r2SCAN + a Boltzmann-Landauer line model run on polycrystalline C54 TiSi2 interconnect line with no liner, 2:1 depth:width trench, 295 K, diffuse surface scattering, grain length = wire width (remark: not checked against measurements; some of the line model's inputs missed their lab checks; the comparison may favor copper) finished: ratio of line resistance to that of Cu with a 2 nm liner, 10 nm trench = 1.88, ratio of line resistance to that of Cu with a 2 nm liner, 20 nm trench = 3.47, ratio of line resistance to that of Cu with a 2 nm liner, 50 nm trench = 4.98
r2SCAN + a Boltzmann-Landauer line model run on a polycrystalline CsCl-type NiAl interconnect line with no liner, trench twice as deep as wide, 295 K, diffuse walls, grains as long as the conductor is wide (remark: not checked against measurements; some of the line model's inputs missed their lab checks; the comparison may favor copper; the grain boundaries' resistance may not be converged; the grain boundaries' resistance may depend on the cell) finished: ratio of line resistance to that of Cu with a 2 nm liner, 10 nm trench = 0.876, ratio of line resistance to that of Cu with a 2 nm liner, 20 nm trench = 1.64, ratio of line resistance to that of Cu with a 2 nm liner, 50 nm trench = 2.38
r2SCAN + a Boltzmann-Landauer line model run on polycrystalline fcc Ag interconnect line with no liner, 2:1 depth:width trench, 295 K, diffuse surface scattering, grain length = wire width (remark: not checked against measurements; some of the line model's inputs missed their lab checks; the comparison may favor copper; the grain boundaries' resistance may not be converged; the grain boundaries' resistance may depend on the cell) finished: ratio of line resistance to that of Cu with a 2 nm liner, 10 nm trench = 0.448, ratio of line resistance to that of Cu with a 2 nm liner, 20 nm trench = 0.769, ratio of line resistance to that of Cu with a 2 nm liner, 50 nm trench = 0.973
r2SCAN + a Boltzmann-Landauer line model run on polycrystalline bcc W interconnect line with a 1 nm nonconducting liner, 2:1 depth:width trench, 295 K, diffuse surface scattering, grain length = wire width (remark: not checked against measurements; some of the line model's inputs missed their lab checks; the comparison may favor copper) finished: ratio of line resistance to that of Cu with a 2 nm liner, 10 nm trench = 1.93, ratio of line resistance to that of Cu with a 2 nm liner, 20 nm trench = 2.59, ratio of line resistance to that of Cu with a 2 nm liner, 50 nm trench = 2.91